DFT results

Crystal & Space group & Case & Functional & Result \\
\hline
Ge$_5$As$_4$P$_{25}$ & P1 & - & r2SCAN+rVV10 & calculated density 3.87 g/cm³; decomposition energy (negative if stable) 65 meV per atom; E$_{coh}$ 3.51 eV atom⁻¹; DOS at E$_F$ 0.20 per eV per atom \\
SOF2 & Pmn21 & (210) surface & r2SCAN+rVV10 & surface formation energy 0.10 J/m^2 \\